Q: What does unimolecular rate theory on r²SCAN-D4//PBE0-D3(BJ) give for gaseous Ir(acac)(cod) (10 Pa in 100 Pa of N2, acac: acetylacetonate, cod: 1,5-cyclooctadiene) (remark: the same calculation in ωB97M-V missed its lab check on main-group rates; faster routes may be missing)?
A: The log10 of an upper bound on the summed rates of all one-step unimolecular decomposition channels in s⁻¹ at 100 °C is -22.3, the log10 of an upper bound on the summed rates of all one-step unimolecular decomposition channels in s⁻¹ at 200 °C is -13.0, the log10 of an upper bound on the summed rates of all one-step unimolecular decomposition channels in s⁻¹ at 300 °C is -6.9, the log10 of an upper bound on the summed rates of all one-step unimolecular decomposition channels in s⁻¹ at 400 °C is -2.6 and the T(k_tot,upper = 0.01 s⁻¹) for one-step unimolecular decomposition is 415 °C.

Task: estimate the unimolecular rate theory on ωB97M(2)//PBE0-D3(BJ) result for gaseous MoOBr2 (10 Pa in 100 Pa N2) (remark: the same calculation in ωB97M-V missed its lab check on main-group rates).
Answer: log10 of an upper bound on the summed rates of all one-step unimolecular decomposition channels in s⁻¹ at 100 °C -37.9, log10 of an upper bound on the summed rates of all one-step unimolecular decomposition channels in s⁻¹ at 200 °C -27.3, log10 of an upper bound on the summed rates of all one-step unimolecular decomposition channels in s⁻¹ at 300 °C -20.4 and log10 of an upper bound on the summed rates of all one-step unimolecular decomposition channels in s⁻¹ at 400 °C -15.7

Task: estimate the unimolecular rate theory on PBE0-D3(BJ) result for gaseous CH3CH(CH3)NCHCHNH (10 Pa in 100 Pa N2) (remark: the same calculation in ωB97M-V missed its lab check on main-group rates; faster routes may be missing).
Answer: log10 of an upper bound on the summed rates of all one-step unimolecular decomposition channels in s⁻¹ at 100 °C -20.0, log10 of an upper bound on the summed rates of all one-step unimolecular decomposition channels in s⁻¹ at 200 °C -11.7, log10 of an upper bound on the summed rates of all one-step unimolecular decomposition channels in s⁻¹ at 300 °C -6.3, log10 of an upper bound on the summed rates of all one-step unimolecular decomposition channels in s⁻¹ at 400 °C -2.5 and T(k_tot,upper = 0.01 s⁻¹) for one-step unimolecular decomposition 415 °C

Task: estimate the unimolecular rate theory on ωB97M-V//PBE0-D3(BJ) result for gaseous Ru(CH2CHCH2)2(cod) (10 Pa in 100 Pa of N2, cod: 1,5-cyclooctadiene) (remark: this method missed its lab check on main-group rates; faster routes may be missing; unsure, as CCSD(T) disagrees; a ground state's spin is unsure).
Answer: log10 of an upper bound on the summed rates of all one-step unimolecular decomposition channels in s⁻¹ at 100 °C -10.2, log10 of an upper bound on the summed rates of all one-step unimolecular decomposition channels in s⁻¹ at 200 °C -3.5, log10 of an upper bound on the summed rates of all one-step unimolecular decomposition channels in s⁻¹ at 300 °C 0.9, log10 of an upper bound on the summed rates of all one-step unimolecular decomposition channels in s⁻¹ at 400 °C 3.9 and T(k_tot,upper = 0.01 s⁻¹) for one-step unimolecular decomposition 230 °C

Task: estimate the unimolecular rate theory on r²SCAN-D4//PBE0-D3(BJ) result for gaseous cyclo[CH2CH2CH2CH2CH2CH2] (10 Pa in 100 Pa N2) (remark: the same calculation in ωB97M-V missed its lab check on main-group rates; faster routes may be missing).
Answer: log10 of an upper bound on the summed rates of all one-step unimolecular decomposition channels in s⁻¹ at 100 °C -36.3, log10 of an upper bound on the summed rates of all one-step unimolecular decomposition channels in s⁻¹ at 200 °C -24.8, log10 of an upper bound on the summed rates of all one-step unimolecular decomposition channels in s⁻¹ at 300 °C -17.3, log10 of an upper bound on the summed rates of all one-step unimolecular decomposition channels in s⁻¹ at 400 °C -12.0 and T(k_tot,upper = 0.01 s⁻¹) for one-step unimolecular decomposition 730 °C

Q: What does unimolecular rate theory on ωB97M(2)//PBE0-D3(BJ) give for gaseous WI3 (10 Pa in 100 Pa of N2) (remark: the same calculation in ωB97M-V missed its lab check on main-group rates)?
A: The log10 of an upper bound on the summed rates of all one-step unimolecular decomposition channels in s⁻¹ at 100 °C is -27.6, the log10 of an upper bound on the summed rates of all one-step unimolecular decomposition channels in s⁻¹ at 200 °C is -19.2, the log10 of an upper bound on the summed rates of all one-step unimolecular decomposition channels in s⁻¹ at 300 °C is -13.8 and the log10 of an upper bound on the summed rates of all one-step unimolecular decomposition channels in s⁻¹ at 400 °C is -10.1.

Q: What does unimolecular rate theory on PBE0-D3(BJ) give for gaseous W((CH3)3CN)2(N(CH3)2)2 (10 Pa in 100 Pa N2) (remark: the same calculation in ωB97M-V missed its lab check on main-group rates)?
A: The log10 of an upper bound on the summed rates of all one-step unimolecular decomposition channels in s⁻¹ at 100 °C is -17.6, the log10 of an upper bound on the summed rates of all one-step unimolecular decomposition channels in s⁻¹ at 200 °C is -10.3, the log10 of an upper bound on the summed rates of all one-step unimolecular decomposition channels in s⁻¹ at 300 °C is -5.1, the log10 of an upper bound on the summed rates of all one-step unimolecular decomposition channels in s⁻¹ at 400 °C is -1.4 and the T(k_tot,upper = 0.01 s⁻¹) for one-step unimolecular decomposition is 380 °C.

Task: estimate the unimolecular rate theory on PBE0-D3(BJ) result for gaseous SiH3OC(CF3)(CHC(CF3)(O)) (10 Pa in 100 Pa N2) (remark: the same calculation in ωB97M-V missed its lab check on main-group rates; faster routes may be missing).
Answer: log10 of an upper bound on the summed rates of all one-step unimolecular decomposition channels in s⁻¹ at 100 °C -5.6, log10 of an upper bound on the summed rates of all one-step unimolecular decomposition channels in s⁻¹ at 200 °C -1.1, log10 of an upper bound on the summed rates of all one-step unimolecular decomposition channels in s⁻¹ at 300 °C 1.8, log10 of an upper bound on the summed rates of all one-step unimolecular decomposition channels in s⁻¹ at 400 °C 3.9 and T(k_tot,upper = 0.01 s⁻¹) for one-step unimolecular decomposition 175 °C

Q: What does unimolecular rate theory on CCSD(T)//PBE0-D3(BJ) give for gaseous HfBr4 (10 Pa in 100 Pa N2) (remark: the same calculation in ωB97M-V missed its lab check on main-group rates)?
A: The log10 of an upper bound on the summed rates of all one-step unimolecular decomposition channels in s⁻¹ at 100 °C is -43.6, the log10 of an upper bound on the summed rates of all one-step unimolecular decomposition channels in s⁻¹ at 200 °C is -30.8, the log10 of an upper bound on the summed rates of all one-step unimolecular decomposition channels in s⁻¹ at 300 °C is -22.6 and the log10 of an upper bound on the summed rates of all one-step unimolecular decomposition channels in s⁻¹ at 400 °C is -17.1.

Q: What does unimolecular rate theory on PBE0-D3(BJ) give for gaseous ZrF4 (10 Pa in 100 Pa N2) (remark: the same calculation in ωB97M-V missed its lab check on main-group rates; faster routes may be missing)?
A: The log10 of an upper bound on the summed rates of all one-step unimolecular decomposition channels in s⁻¹ at 100 °C is -71.9, the log10 of an upper bound on the summed rates of all one-step unimolecular decomposition channels in s⁻¹ at 200 °C is -52.9, the log10 of an upper bound on the summed rates of all one-step unimolecular decomposition channels in s⁻¹ at 300 °C is -40.7 and the log10 of an upper bound on the summed rates of all one-step unimolecular decomposition channels in s⁻¹ at 400 °C is -32.3.

Task: estimate the unimolecular rate theory on ωB97M(2)//PBE0-D3(BJ) result for gaseous CoO (10 Pa in 100 Pa N2) (remark: the same calculation in ωB97M-V missed its lab check on main-group rates).
Answer: log10 of an upper bound on the summed rates of all one-step unimolecular decomposition channels in s⁻¹ at 100 °C -50.8, log10 of an upper bound on the summed rates of all one-step unimolecular decomposition channels in s⁻¹ at 200 °C -38.7, log10 of an upper bound on the summed rates of all one-step unimolecular decomposition channels in s⁻¹ at 300 °C -30.8 and log10 of an upper bound on the summed rates of all one-step unimolecular decomposition channels in s⁻¹ at 400 °C -25.2

Q: What does unimolecular rate theory on r²SCAN-D4//PBE0-D3(BJ) give for gaseous WOF (10 Pa in 100 Pa N2) (remark: the same calculation in ωB97M-V missed its lab check on main-group rates; spin-orbit coupling is treated only roughly; a ground state's spin is unsure)?
A: The log10 of an upper bound on the summed rates of all one-step unimolecular decomposition channels in s⁻¹ at 100 °C is -75.6, the log10 of an upper bound on the summed rates of all one-step unimolecular decomposition channels in s⁻¹ at 200 °C is -57.6, the log10 of an upper bound on the summed rates of all one-step unimolecular decomposition channels in s⁻¹ at 300 °C is -45.8 and the log10 of an upper bound on the summed rates of all one-step unimolecular decomposition channels in s⁻¹ at 400 °C is -37.6.

Q: What does unimolecular rate theory on r²SCAN-D4//PBE0-D3(BJ) give for gaseous Ir(CH2CHCHCH2)Cp (10 Pa in 100 Pa N2) (remark: the same calculation in ωB97M-V missed its lab check on main-group rates; the fastest channel needs a change of spin, so may be far slower)?
A: The log10 of an upper bound on the summed rates of all one-step unimolecular decomposition channels in s⁻¹ at 100 °C is -37.7, the log10 of an upper bound on the summed rates of all one-step unimolecular decomposition channels in s⁻¹ at 200 °C is -26.0, the log10 of an upper bound on the summed rates of all one-step unimolecular decomposition channels in s⁻¹ at 300 °C is -18.4, the log10 of an upper bound on the summed rates of all one-step unimolecular decomposition channels in s⁻¹ at 400 °C is -13.0 and the T(k_tot,upper = 0.01 s⁻¹) for one-step unimolecular decomposition is 755 °C.

Q: What does unimolecular rate theory on PBE0-D3(BJ) give for gaseous Rh(acac)3 (10 Pa in 100 Pa of N2, acac: acetylacetonate) (remark: the same calculation in ωB97M-V missed its lab check on main-group rates)?
A: The log10 of an upper bound on the summed rates of all one-step unimolecular decomposition channels in s⁻¹ at 100 °C is -16.5, the log10 of an upper bound on the summed rates of all one-step unimolecular decomposition channels in s⁻¹ at 200 °C is -8.3, the log10 of an upper bound on the summed rates of all one-step unimolecular decomposition channels in s⁻¹ at 300 °C is -2.9, the log10 of an upper bound on the summed rates of all one-step unimolecular decomposition channels in s⁻¹ at 400 °C is 0.8 and the T(k_tot,upper = 0.01 s⁻¹) for one-step unimolecular decomposition is 320 °C.

Q: What does unimolecular rate theory on ωB97M(2)//PBE0-D3(BJ) give for gaseous Al(CH2CHCH2)(CH3)2 (10 Pa in 100 Pa N2) (remark: the same calculation in ωB97M-V missed its lab check on main-group rates)?
A: The log10 of an upper bound on the summed rates of all one-step unimolecular decomposition channels in s⁻¹ at 100 °C is -13.8, the log10 of an upper bound on the summed rates of all one-step unimolecular decomposition channels in s⁻¹ at 200 °C is -8.1, the log10 of an upper bound on the summed rates of all one-step unimolecular decomposition channels in s⁻¹ at 300 °C is -4.4, the log10 of an upper bound on the summed rates of all one-step unimolecular decomposition channels in s⁻¹ at 400 °C is -1.7 and the T(k_tot,upper = 0.01 s⁻¹) for one-step unimolecular decomposition is 390 °C.

Q: What does unimolecular rate theory on CCSD(T)//PBE0-D3(BJ) give for gaseous ZrCl4 (10 Pa in 100 Pa of N2) (remark: the same calculation in ωB97M-V missed its lab check on main-group rates)?
A: The log10 of an upper bound on the summed rates of all one-step unimolecular decomposition channels in s⁻¹ at 100 °C is -48.4, the log10 of an upper bound on the summed rates of all one-step unimolecular decomposition channels in s⁻¹ at 200 °C is -34.6, the log10 of an upper bound on the summed rates of all one-step unimolecular decomposition channels in s⁻¹ at 300 °C is -25.7 and the log10 of an upper bound on the summed rates of all one-step unimolecular decomposition channels in s⁻¹ at 400 °C is -19.7.

Task: estimate the unimolecular rate theory on r²SCAN-D4//PBE0-D3(BJ) result for gaseous AlI (10 Pa in 100 Pa N2) (remark: the same calculation in ωB97M-V missed its lab check on main-group rates).
Answer: log10 of an upper bound on the summed rates of all one-step unimolecular decomposition channels in s⁻¹ at 100 °C -41.9, log10 of an upper bound on the summed rates of all one-step unimolecular decomposition channels in s⁻¹ at 200 °C -31.6, log10 of an upper bound on the summed rates of all one-step unimolecular decomposition channels in s⁻¹ at 300 °C -24.9 and log10 of an upper bound on the summed rates of all one-step unimolecular decomposition channels in s⁻¹ at 400 °C -20.2

Q: What does unimolecular rate theory on ωB97M-V//PBE0-D3(BJ) give for gaseous Ir(C2H4)2Cp (10 Pa in 100 Pa N2) (remark: this method missed its lab check on main-group rates)?
A: The log10 of an upper bound on the summed rates of all one-step unimolecular decomposition channels in s⁻¹ at 100 °C is -9.6, the log10 of an upper bound on the summed rates of all one-step unimolecular decomposition channels in s⁻¹ at 200 °C is -3.6, the log10 of an upper bound on the summed rates of all one-step unimolecular decomposition channels in s⁻¹ at 300 °C is 0.3, the log10 of an upper bound on the summed rates of all one-step unimolecular decomposition channels in s⁻¹ at 400 °C is 2.9 and the T(k_tot,upper = 0.01 s⁻¹) for one-step unimolecular decomposition is 235 °C.

Q: What does unimolecular rate theory on ωB97M-V//PBE0-D3(BJ) give for gaseous Ir(acac)3 (10 Pa in 100 Pa of N2, acac: acetylacetonate) (remark: this method missed its lab check on main-group rates)?
A: The log10 of an upper bound on the summed rates of all one-step unimolecular decomposition channels in s⁻¹ at 100 °C is -21.6, the log10 of an upper bound on the summed rates of all one-step unimolecular decomposition channels in s⁻¹ at 200 °C is -12.3, the log10 of an upper bound on the summed rates of all one-step unimolecular decomposition channels in s⁻¹ at 300 °C is -6.2, the log10 of an upper bound on the summed rates of all one-step unimolecular decomposition channels in s⁻¹ at 400 °C is -2.0 and the T(k_tot,upper = 0.01 s⁻¹) for one-step unimolecular decomposition is 400 °C.

Task: estimate the unimolecular rate theory on ωB97M(2)//PBE0-D3(BJ) result for gaseous CH3NCNCH3 (10 Pa in 100 Pa N2) (remark: the same calculation in ωB97M-V missed its lab check on main-group rates; faster routes may be missing).
Answer: log10 of an upper bound on the summed rates of all one-step unimolecular decomposition channels in s⁻¹ at 100 °C -23.0, log10 of an upper bound on the summed rates of all one-step unimolecular decomposition channels in s⁻¹ at 200 °C -14.2, log10 of an upper bound on the summed rates of all one-step unimolecular decomposition channels in s⁻¹ at 300 °C -8.5, log10 of an upper bound on the summed rates of all one-step unimolecular decomposition channels in s⁻¹ at 400 °C -4.6 and T(k_tot,upper = 0.01 s⁻¹) for one-step unimolecular decomposition 490 °C

Task: estimate the unimolecular rate theory on ωB97M(2)//PBE0-D3(BJ) result for gaseous CH2CHCHCO (10 Pa in 100 Pa N2) (remark: the same calculation in ωB97M-V missed its lab check on main-group rates; faster routes may be missing; the fastest channel needs a change of spin, so may be far slower; a species has a lower, rearranged form).
Answer: log10 of an upper bound on the summed rates of all one-step unimolecular decomposition channels in s⁻¹ at 100 °C -20.3, log10 of an upper bound on the summed rates of all one-step unimolecular decomposition channels in s⁻¹ at 200 °C -12.4, log10 of an upper bound on the summed rates of all one-step unimolecular decomposition channels in s⁻¹ at 300 °C -7.4, log10 of an upper bound on the summed rates of all one-step unimolecular decomposition channels in s⁻¹ at 400 °C -4.1 and T(k_tot,upper = 0.01 s⁻¹) for one-step unimolecular decomposition 485 °C

Q: What does unimolecular rate theory on PBE0-D3(BJ) give for gaseous MoH2(EtCp)2 (10 Pa in 100 Pa N2) (remark: the same calculation in ωB97M-V missed its lab check on main-group rates; the fastest channel needs a change of spin, so may be far slower)?
A: The log10 of an upper bound on the summed rates of all one-step unimolecular decomposition channels in s⁻¹ at 100 °C is 2.3, the log10 of an upper bound on the summed rates of all one-step unimolecular decomposition channels in s⁻¹ at 200 °C is 5.4, the log10 of an upper bound on the summed rates of all one-step unimolecular decomposition channels in s⁻¹ at 300 °C is 6.7 and the log10 of an upper bound on the summed rates of all one-step unimolecular decomposition channels in s⁻¹ at 400 °C is 6.8.

Task: estimate the unimolecular rate theory on ωB97M(2)//PBE0-D3(BJ) result for gaseous Cu(P(CH3)3)(acac) (10 Pa in 100 Pa of N2, acac: acetylacetonate) (remark: the same calculation in ωB97M-V missed its lab check on main-group rates).
Answer: log10 of an upper bound on the summed rates of all one-step unimolecular decomposition channels in s⁻¹ at 100 °C -8.6, log10 of an upper bound on the summed rates of all one-step unimolecular decomposition channels in s⁻¹ at 200 °C -3.1, log10 of an upper bound on the summed rates of all one-step unimolecular decomposition channels in s⁻¹ at 300 °C 0.6, log10 of an upper bound on the summed rates of all one-step unimolecular decomposition channels in s⁻¹ at 400 °C 3.1 and T(k_tot,upper = 0.01 s⁻¹) for one-step unimolecular decomposition 225 °C

Q: What does unimolecular rate theory on r²SCAN-D4//PBE0-D3(BJ) give for gaseous SiI3OCH(CH2N(CH3)2)(CH3) (10 Pa in 100 Pa N2) (remark: the same calculation in ωB97M-V missed its lab check on main-group rates; faster routes may be missing)?
A: The log10 of an upper bound on the summed rates of all one-step unimolecular decomposition channels in s⁻¹ at 100 °C is -13.7, the log10 of an upper bound on the summed rates of all one-step unimolecular decomposition channels in s⁻¹ at 200 °C is -7.8, the log10 of an upper bound on the summed rates of all one-step unimolecular decomposition channels in s⁻¹ at 300 °C is -3.8, the log10 of an upper bound on the summed rates of all one-step unimolecular decomposition channels in s⁻¹ at 400 °C is -0.7 and the T(k_tot,upper = 0.01 s⁻¹) for one-step unimolecular decomposition is 355 °C.